DFT results

- copper(I) azide (CuN$_3$) in No. 141: HSE06 with spin-orbit coupling where it matters, at 300 K hole density-of-states effective mass (HSE06) 1.29 m_0